First-principles data

Compound; Symmetry; System; Functional; Remark; Electron affinity [eV]; observed
arsenic telluride (As2Te3); C2/m, #12; two-dimensional (2D) nanosheet, 3L; PBE+D3(BJ); -; 4.20; -
(0001) β-silicon nitride surface; -; film thickness 7.3 Å; rev-vdW-DF2; -; 4.16; Si3N4 (amorphous): electron affinity = 2.1 eV
SnPb3O4; I4mm; sheet, 2 layers; rVV10; doubtful; 2.26; -
GeSb2Se4; R3m, #160; two-dimensional (2D) nanosheet, 1L nanosheet; HSEsol; doubtful; 4.79; -
(0001) α-quartz germanium dioxide surface; -; film thickness 11.4 Å; DFT (PBEsol); -; 4.96; -
indium aluminum nitride InAlN2; R3m, #160; (11-20) surface plane, film thickness 9.9 Å; LAK; -; 4.01; -
gallium aluminum indium nitride Ga3AlIn2N6; P31m, #157; (10-10) surface plane, film thickness 4.9 Å; HSE06@PBE; -; 4.11; -
P-gold(I) bromide; -; two-dimensional (2D) nanosheet, 3L; DFT-LDA; -; 4.07; -
aluminum nitride (AlN); -; (10-10) surface plane, film thickness 8.1 Å; r2SCAN meta-GGA; -; 2.72; AlN (wurtzite, P63mc): electron affinity = 1.9 eV (298 K)
GeSiAs2O; Cc; (010) surface, 12.7 Å film; HSE06@PBE; -; 4.01; -
Sr2InPO6; Fm-3m; (110) surface, 5.4 Å film; DFT (PBEsol); -; 2.74; -
magnesium zinc oxide Mg5ZnO6; -; film, in (100) orientation,, with a thickness of about 13 Å; HSE06@PBE; -; 1.56; -
W3SeS5; -; sheet; DFT (PBEsol); doubtful; 3.59; -
indium gallium arsenide InGa2As3; Imm2, #44; (100) surface plane, film thickness 4.1 Å; HSEsol; -; 3.45; -
(100) Mg2SnSiN4 surface; I-4, #82; film thickness 11.8 Å; PBE+D3; -; 4.82; -
(11-20) NaLaOSe surface; R3m, #160; film thickness 8.0 Å; r2SCAN meta-GGA; -; 1.96; -